Computed values

gas-phase ligand exchange SiH(N(CH3)2)3 + Al(CH3)3 → SiH(CH3)(N(CH3)2)2 + Al(N(CH3)2)(CH3)2 by transition-state theory with Eckart tunneling on PW6B95-D3(BJ)//ωB97X-D3(BJ) (remark: not checked against measurements; a lower saddle may exist) → base-10 logarithm of the limiting high-pressure rate constant k∞ in cm³ molecule⁻¹ s⁻¹ at 100 °C -20.7, base-10 logarithm of the limiting high-pressure rate constant k∞ in cm³ molecule⁻¹ s⁻¹ at 200 °C -19.8, base-10 logarithm of the limiting high-pressure rate constant k∞ in cm³ molecule⁻¹ s⁻¹ at 300 °C -19.1, base-10 logarithm of the limiting high-pressure rate constant k∞ in cm³ molecule⁻¹ s⁻¹ at 400 °C -18.6
clean Ta(110) surface, surface Ta atom (bonded to H and 10 Ta; level with the adsorbate-free surface's top heavy atom; one of 2 alike) beside reacted MgCp2 (split into C10H8Mg (on Ta) and 2 × H (on Ta)), surface coverage 0.81 nm⁻² by PBEsol ΔSCF on r2SCAN+rVV10 geometries (remark: its lab check passed, but had no case like this; other products may be lower) → Ta 4f7/2 core-level binding energy relative to EF (calibrated against one experimental peak) 21.91 eV, Ta 4f7/2 core-level shift with respect to the substrate line 0.35 eV
(010)-oriented β-Ga2O3 with a hydroxylated surface (terminal OH: 5.8 × 10¹⁴ cm⁻², bridging OH: 5.8 × 10¹⁴ cm⁻²), S atom (in SH; bonded to H, and to Ga of the surface; accepting an H bond from O) of the adsorbed product of the step OH* + H2S → SH* + H2O, surface coverage 0.73 nm⁻² by r2SCAN ΔSCF on r2SCAN+rVV10 geometries (remark: its lab check passed, but had no case like this; the product may have lower forms) → S 2p3/2 core ionization energy (relative to the vacuum level of the surface with no adsorbate, calibrated using one experimental peak) 167.26 eV
InGaZnO4 (P2/m), Ir on Ga's site, Ga and Zn ordered in rows, charge 0, spin 1, about Cs symmetry, nucleus: In with 6 O at 2.15 to 2.23 Å, 3.65 Å from the atom with the most spin, mean of 2 alike by DFT-HSE06 → NQCC of ¹¹⁵In 157 MHz, nuclear quadrupole coupling asymmetry η 0.75, net unpaired spin inside the atomic Voronoi polyhedron 0.000 electrons
bond scission RuCl4* → RuCl3* + Cl* on Ru/Si-terminated CsCl-structure RuSi(110) bearing 4.1 coadsorbed N(CH3)2 per nm², simulation cell of 0.97 nm² in the surface plane by harmonic transition-state theory on RPBE//rev-vdW-DF2 (remark: the saddle has no imaginary mode on a rigid slab; the surface itself rearranges; the layer rearranges into a higher form than its reference, and a lower one may exist; any barrier to entering the layer is left out; may be too fast, as any rise to the separated fragments isn't counted) → log10(reaction probability per collision from the gas) at 300 °C, site blocking by the layer ignored -21.4
dissociative electron ionisation of an isolated TiF4(AsH3) molecule into TiF4⁺, neutral AsH3 and 2 outgoing electrons by CCSD(T)//ωB97X-D3(BJ) (remark: not checked against measurements; some of this molecule's thresholds have a large triples correction) → thermodynamic threshold energy at 0 K 14.60 eV
hydroxylated monoclinic ZrO2(-111), with 4.5 bridging OH per nm², O atom (bonded to C; one of 2 alike) of intact adsorbed tricarbonyl(1,3-cyclohexadiene)ruthenium, coverage 0.75 per nm² by HSE06 ΔSCF on r2SCAN+rVV10 geometries (remark: its lab check passed, but had no case like this) → O 1s core ionization energy (relative to the vacuum level of the surface with no adsorbate, calibrated using one experimental peak) 538.88 eV, O 1s core-level shift with respect to the substrate line 4.25 eV
zircon (ZrSiO4), Au_i migration, path: the lowest for long-range travel along one line, charge +1 by DFT-r2SCAN (remark: not checked against measurements) → E_mig 0.19 eV, migration volume ΔVm = ∂Em/∂P 0.0 Å³, dE_m/dε for in-plane biaxial strain, (001) plane (ε > 0 in tension) -18 meV/%, change in migration barrier per unit tensile strain, uniaxial stress along [100] -8 meV/%